Computed values

[r2SCAN] tetragonal Hf5Te4 (space group I4/m), at T = 300 K (remark: metallic, and in good metals electrons carry most of the heat; the lattice part leaves out scattering by electrons, so may be too high): electronic thermal conductivity at 300 K from the Wiedemann–Franz law (PBEsol) = 12 W/mK, lattice thermal conductivity = 3.5 W/mK, monoisotopic lattice thermal conductivity = 3.6 W/mK, κL at 100 nm grain size = 2.4 W/mK, lattice component of thermal diffusivity = 2.1 mm²/s, heat capacity at constant volume (Cv) = 1.66 MJ/(m³ K), heat-capacity-weighted phonon–phonon linewidth in per cent of frequency = 0.84
[HSE06] Y3CuGeSe7 (space group P63): ε_inf = 7.89, refr. index = 2.81, birefringence δ = 0.013, below-gap reflectance = 0.226, αel = 46.9 Å³ per formula unit
[r2SCAN] RbDyO2 (space group R-3m): first moment of the normalized rubidium partial phonon density of states = 99 cm^-1, first moment of the normalized dysprosium partial phonon density of states = 139 cm^-1, first moment of the normalized oxygen partial phonon density of states = 357 cm^-1
[r2SCAN+U] orthorhombic B2Fe3O6 (space group Pnnm): maximum phonon wavenumber = 1386 cm^-1, maximum ωLO(Γ) = 1385 cm^-1, mean phonon frequency = 481 cm^-1, Debye temperature from the mean lattice vibrational frequency = 923 K, widest phononic band gap = 240 cm^-1, ZPE = 89.5 meV per atom
[r2SCAN] triclinic Ag3Cu3P2S8 (space group P1): highest LO frequency of the IR-active modes = 527 cm^-1
[r2SCAN+rVV10 and r2SCAN] monoclinic P2Se6TbTl (space group P2_1): wavenumber of the most intense Raman band = 222 cm^-1, % of total integrated Raman intensity in the dominant peak = 36, scattering efficiency of the strongest Raman line = 6200 ×10⁻⁹ per cm per sr, Raman scattering efficiency dS/dΩ summed over all modes = 17000 ×10⁻⁹ per cm per sr, directionally averaged high-frequency permittivity = 7.51
[r2SCAN+rVV10] orthorhombic BaCaMgPSb (space group Cmc2_1): first moment of the normalized barium partial phonon density of states = 83 cm^-1, first moment of the normalized calcium partial phonon density of states = 165 cm^-1, first moment of the normalized magnesium partial phonon density of states = 230 cm^-1, first moment of the normalized antimony partial phonon density of states = 104 cm^-1, first moment of the normalized phosphorus partial phonon density of states = 214 cm^-1
[r2SCAN+rVV10] monoclinic AgCaSe3Y (space group P2_1/m), at T = 300 K: wavenumber below which modes carry 50% of the heat in a polycrystal with 100 nm grains = 42 cm^-1, wavenumber below which modes carry 90% of the heat in a polycrystal with 100 nm grains = 167 cm^-1